{"compound": "free-standing θ-Al₂O₃(2̄01) slab (C2/m) with 6 cation layers", "system": "hkl for a 11.8 × 2.9 × 5.6 Å cell, 2×1 in-plane cell, +4 H₂O per face per 41 Å²", "method": "PBEsol on r2SCAN+rVV10 geometries", "remark": "not checked against measurements", "energy relative to bulk corundum (α phase, R3̄c) and isolated H₂O at 0 K [meV per cation]": -98.9, "relative energy of the source crystal with respect to bulk corundum-type α (R3̄c) [meV per cation]": 94.7}
{"compound": "SiO₂ on Si₀.₇₅Ge₀.₂₅(001) coherently strained to Si", "system": "Si dangling bond (backed by two Si and one Ge, a model of the Pb1 centre) near the interface, 1.0 Å into the Si0.75Ge0.25 from interface 1, total charge 0, reaction: Si-F + H2O → Si-OH + HF", "method": "r2SCAN+rVV10", "remark": "one path at one site in one model; not checked against measurements", "reaction energy [eV]": 0.39}
{"compound": "amorphous InGaZnO_x (In/Ga/Zn molar ratio 1/4/1)", "system": "O atom (bonded to 2 Ga and 1 Zn; 2.16 Å from the defect) at interstitial H (charge -1; as a hydroxyl; nearest metals Ga at 2.5 Å, Ga at 2.7 Å, In at 2.7 Å, In at 2.7 Å and Zn at 2.8 Å)", "method": "r2SCAN", "remark": "such values missed their lab check; a learned potential made the glass; metals trap two of the electrons, and in HSE06 such forms are almost never as stable as charge +1; includes a lasting rearrangement of the glass", "¹⁷O quadrupole coupling constant (C_Q) [MHz]": 5.17, "electric field gradient asymmetry parameter": 0.31}
{"compound": "a shorted capacitor of wurtzite GaN (0001) between RuO2-ended SrRuO3(001) electrodes", "system": "8 cation planes thick, cubic perovskite SrRuO3 strained to fit the film, single domain, at the interface that the polarization points away from", "method": "r2SCAN+rVV10", "remark": "not checked against measurements; an electrode reconstructed; an interface reacted", "area-normalised count of contacts from film nitrogen to electrode ruthenium [per nm²]": 7.6, "minimum N(film)–Ru(electrode) interatomic distance d_min [angstrom]": 1.79, "mean contact distance d(N_film–Ru_electrode) [angstrom]": 2.06, "area-normalised count of contacts from film gallium to electrode oxygen [per nm²]": 3.8, "minimum Ga(film)–O(electrode) interatomic distance d_min [angstrom]": 1.86, "mean contact distance d(Ga_film–O_electrode) [angstrom]": 1.88}
{"compound": "gas-phase dissociative ionization e⁻ + AcOnBu → CH3C(O)OCH2⁺ + nPr + 2 e⁻", "system": "parent molecule: butyl acetate", "method": "CCSD(T)//ωB97X-D3(BJ)", "thermochemical onset at 0 K [eV]": 10.95}
{"compound": "HfO₄Si", "space_group": "No. 141", "system": "pair made of a substitutional La impurity at the Hf site and a substitutional Ti impurity at the Hf site (La_Hf–Ti_Hf), charge +1, spin 1, about C1 symmetry, nucleus: Si with 4 O at 1.60 to 1.64 Å, 1.64 Å from the atom with the most spin", "method": "PBEsol on HSE06 geometries", "spin density integrated over the atom's Voronoi cell [electrons]": -0.005}
{"compound": "β-Si3N4(0001) with 6.0 NH2 and 6.0 NH per nm²", "system": "band of the bend of CH bonded to two C (the 5th highest in wavenumber of 9 such; 2 modes per cell) at the reacting site after the step N-H* + SiPh(OMe)3 → N-SiPh(OMe)2* + MeOH, 1.5 nm² cell", "method": "PBEsol", "remark": "such values missed their lab check in r2SCAN+rVV10; the product may have lower forms", "intensity-weighted average harmonic wavenumber [1/cm]": 968}
{"compound": "AlNTi₂", "space_group": "No. 194", "system": "vacancy-mediated Ir diffusion, occupying the Al lattice site, associated with a missing Al atom", "method": "RPBE on r2SCAN geometries", "remark": "the same calculation in r2SCAN missed its lab check", "diffusion activation energy at constant vacancy concentration [eV]": 0.79}
{"compound": "Re", "space_group": "No. 194", "system": "vacancy-mediated Ir diffusion, occupying the Re lattice site, associated with a missing Re atom", "method": "optB86b-vdW on r2SCAN geometries", "remark": "not checked against measurements", "barrier to long-range 3D migration [eV]": 2.35, "highest saddle-point energy for solute jumps, relative to the most stable solute–vacancy pair [eV]": 2.35, "solute–vacancy binding energy (positive = attractive) [eV]": 0.05}
{"compound": "4H-CSi", "system": "pair made of a substitutional S impurity at the C site and interstitial N (S_C–Nᵢ), h configuration on the C sublattice, M(q = 0) = 1 μ_B, M(q = -1) = 0 μ_B, with the q = 0 state metastable", "method": "r2SCAN", "remark": "one charge is never the lowest (negative U); such barriers missed their lab check, and real ones can be far lower", "Marcus barrier for conduction-band electron capture by the 0 charge state [eV]": 0.37, "Marcus activation energy for hole capture by the defect in charge state -1 [eV]": 0.21}
{"compound": "adsorbed Al(CH₃)Cl → adsorbed Al(CH₃) + adsorbed Cl on η2-CuAl(001) with Al/Cu termination, lattice axes labelled so that b < c < a", "method": "r2SCAN+rVV10//rev-vdW-DF2", "remark": "the same calculation in rev-vdW-DF2 missed its lab check", "barrier height from the adsorbed reactant to the transition state [eV]": 0.64}
{"compound": "wet-etch step in which aqueous HF₂⁻ breaks the Si-O bond of the SiO₂ cluster model Si(OSiH₃)F₂-OSiH₃", "system": "with 4 extra explicit water molecules and 1 M etchant, via an associative route other than the lowest route identified", "method": "r2SCAN-D4/SMD//B3LYP-D4", "remark": "this method missed its lab check", "ΔG‡ at 25 °C (maximum rise in G from the reactants or any prior minimum) [kJ/mol]": 27.2}
{"compound": "Si0.5Ge0.5(100)-(2×1), with one F on each dimer atom", "system": "etch step (*Ge)(*Si)SiF2 + F2(g) → (*Ge)SiF3 + *SiF (F2 breaking the Si-Si back bond; once the site has reacted with 1 F2), at the Si that starts bonded to F at 1.59, F at 1.59, Si at 2.34 and Ge at 2.38 Å, whose 2.34 Å bond breaks, 1.22 nm² cell", "method": "r2SCAN+rVV10", "remark": "one random arrangement of the alloy", "change in zero-point energy upon adsorption, before reaction [eV]": 0.02, "ZPE correction to the reaction energy (separated reactants → product) [eV]": 0.09}
{"compound": "CaF₂ surface with (111) orientation", "system": "reaction Ca* + CO(g) → Ca(CO)* at a top Ca atom (originally bonded to 7 F), cell area 1.52 nm²", "method": "ωB97M-V//r2SCAN+rVV10", "remark": "not checked against measurements", "ligand uptake energy (negative = exothermic) [eV]": -0.22}
{"compound": "perovskite SrTiO₃:Y,Al (4 Y_Sr + 4 Al_Ti per 8 f.u.)", "system": "stress-free P1 structure, one SQS configuration, axes of the pseudocubic cell with a ≤ b ≤ c", "method": "LDA", "remark": "the same calculation in r2SCAN+rVV10 missed its lab check; the cell is polar, so this may be a frozen ferroelectric's response; omits the quantum motion that keeps real SrTiO3 non-polar", "soft-mode dielectric strength normalised to the sum over all polar phonons (E ∥ b)": 0.07}
{"compound": "F_O in amorphous Ga-Zn oxide (Ga:Zn = 2:1)", "system": "at an O site with original bond lengths of 1.84 and 1.88 Å (Ga–O) and 1.96 Å (Zn–O)", "method": "HISS", "remark": "a learned potential made the glass; not checked against measurements; one site in one model; includes a lasting rearrangement of the glass", "ΔE for filling V_O with ½F₂ (q = 0 → +1, EF = E_CBM, negative if favorable) [eV]": -4.16, "ΔE for filling V_O with ½F₂ (q = +2 → +1, EF = E_CBM, negative if favorable) [eV]": -6.10}